BiInTe3, sheet | LDA (remark: doubtful) | electron affinity (EA): 4.75 eV
ordered Cd0.5Zn0.5Cl2, ultrathin sheet | PBE | electron affinity (EA): 3.87 eV
PtAsF, ultrathin sheet | PBEsol (remark: doubtful) | electron affinity (EA): 4.22 eV
Bi2InSbTe6, ultrathin sheet | PBEsol+D3(BJ) (remark: doubtful) | electron affinity (EA): 4.97 eV
TiSn2S4Se2, sheet | HSE06 (remark: doubtful) | electron affinity (EA): 5.57 eV
MoSSe, sheet, +1.6% uniaxial strain in its plane, at right angles to a shortest lattice vector, other dimensions held | HSE06@PBE (remark: doubtful) | electron affinity (EA): 3.98 eV
ordered PbS0.5Se0.5, ultrathin sheet, +4% uniaxial strain along the shortest lattice vector | LDA (remark: doubtful) | electron affinity (EA): 3.78 eV
ordered In0.5Ga0.5Te, ultrathin sheet | PBEsol+D3(BJ) (remark: doubtful) | electron affinity (EA): 3.64 eV
InCl3, sheet, on the lattice of InBr3 | HSE06@PBE | electron affinity (EA): 4.45 eV
GeSe, sheet | PBEsol | electron affinity (EA): 3.43 eV
GeSSe, ultrathin sheet | RPBE (remark: doubtful) | electron affinity (EA): 5.82 eV
KBiCl4, ultrathin sheet | HSE06@PBE | electron affinity (EA): 4.40 eV
As2Se3, sheet, +1.6% uniaxial strain along a shortest lattice vector, other dimensions held | HSE06@PBE | electron affinity (EA): 3.43 eV
GeBi2Te4, ultrathin sheet | HSE06@PBE (remark: doubtful) | electron affinity (EA): 3.95 eV
ordered W0.5Mo0.5Se2, ultrathin sheet, +1% equibiaxial in-plane strain | HSE06 | electron affinity (EA): 3.65 eV
ordered TiS1.5Se0.5, ultrathin sheet, -1% uniaxial strain along the shortest lattice vector | revPBE | electron affinity (EA): 5.68 eV